DFT results

Calculations on the (211) surface of Sr2PtN2 (space group I4/mmm) with r²SCAN yield a surface energy of 0.81 J/m2.

With r²SCAN, we obtain for the (02-21) face of rhombohedral Al$_3$PtZr$_2$ (space group R-3m) a surface energy of 1.84 J/m2.

Calculations on the (101) face of monoclinic InTi$_4$N (space group C2/m) with r²SCAN yield a surface energy of 1.81 J/m2.

Calculations on the (101) surface of ZrZn8Ge3Si4P16 (space group I-4) with r²SCAN (remark: may be polar) yield a surface energy of 1.02 J/m2.

With r²SCAN, we obtain for the (10-11) face of trigonal Ga$_2$Ti$_6$C (space group P-3m1) a surface energy of 2.13 J/m2.

With r²SCAN, we obtain for the (211) face of cubic WNaO$_3$ a surface energy of 1.45 J/m2.

Measurements on Zr (α (hcp), P63/mmc) find a mean surface energy of 1.9 J/m². Calculations on the (30-31) face of omega-zirconium (space group P6/mmm) with r²SCAN yield a surface energy of 1.93 J/m2.

With r²SCAN, we obtain for the (11-1) face of monoclinic Ge$_2$VO$_6$ (space group C2/c) a surface energy of 0.77 J/m2.

Calculations on the (001) face of tetragonal ZnPt$_5$As (space group P4/mmm) with r²SCAN yield a surface energy of 1.16 J/m2.

Calculations on the (20-21) surface of Ti2NiAl3 (space group P63/mmc) with r²SCAN yield a surface energy of 1.84 J/m2.

Calculations on the (100) face of tetragonal CdCaSe$_2$ (space group P-4m2) with r²SCAN+rVV10 yield a surface energy of 0.48 J/m2.

Calculations on the (110) surface of Ag2CdSiTe4 (space group I-4) with r²SCAN+rVV10 yield a surface energy of 0.51 J/m2.

With r²SCAN, we obtain for the (103) face of tetragonal MoSi (space group P4/nmm) a surface energy of 2.60 J/m2.

Calculations on the (112) face of orthorhombic RhLaS$_3$ (space group Pnma) with r²SCAN yield a surface energy of 0.91 J/m2.

With r²SCAN+rVV10, we obtain for the (01-13) face of trigonal GaCu$_2$Sc$_3$ (space group P-3m1) (remark: perhaps lowered by a distortion) a surface energy of 1.63 J/m2.

With r²SCAN, we obtain for the (0001) surface of GdAl2Si2 (space group P-3m1) a surface energy of 0.89 J/m2.

With r²SCAN, we obtain for the (11-20) face of hexagonal CoFe$_4$Th (space group P-6m2) a surface energy of 1.95 J/m2.

With r²SCAN, we obtain for the (100) surface of Ta8Rh (space group I4/mmm) a surface energy of 2.88 J/m2.

With r²SCAN, we obtain for the (001) face of monoclinic Ag$_8$Hg$_3$Ge$_4$MoO$_{16}$ (space group C2) a surface energy of 0.30 J/m2.

With r²SCAN, we obtain for the (11-20) face of hexagonal Pb$_3$La$_5$C (space group P6$_3$/mcm) a surface energy of 0.83 J/m2.

With r²SCAN+rVV10, we obtain for the (10-1) face of monoclinic C$_2$HN$_7$O$_6$ (space group P2$_1$/c) a surface energy of 0.18 J/m2.

Calculations on the (100) face of triclinic Sn$_4$ZrO$_{10}$ (space group P-1) with r²SCAN yield a surface energy of 1.43 J/m2.

Calculations on the (111) face of monoclinic RuNiY$_2$O$_6$ (space group P2$_1$/c) with r²SCAN yield a surface energy of 1.51 J/m2.

With r²SCAN, we obtain for the (001) face of orthorhombic Ti$_2$Ge (space group Pnma) a surface energy of 1.89 J/m2.

With r²SCAN, we obtain for the (001) face of orthorhombic La$_4$Ge$_7$ (space group C222$_1$) a surface energy of 0.76 J/m2.

Calculations on the (118) face of tetragonal InPt$_7$Ca$_2$P$_3$ (space group I-4m2) with r²SCAN yield a surface energy of 1.20 J/m2.

With r²SCAN, we obtain for the (211) face of B2 ZnLu a surface energy of 1.44 J/m2.

With r²SCAN, we obtain for tetragonal PrPdIn5 (100) (space group P4/mmm, no. 123) a surface energy of 0.77 J/m2.

With r²SCAN, we obtain for the (010) surface of LiGaS2 (space group Pna21) (another cut) a surface energy of 0.54 J/m2.

With r²SCAN, we obtain for the (100) surface of Mg15SnTe8S8 (space group C2) a surface energy of 0.64 J/m2.

Calculations on the (211) face of cubic OsRuHf$_2$ (space group Fm-3m) with r²SCAN+rVV10 yield a surface energy of 3.25 J/m2.

Calculations on the (100) face of tetragonal Ni$_3$Zn$_4$CdMg$_{24}$O$_{32}$ (space group I4/mmm) with r²SCAN+U yield a surface energy of 1.02 J/m2.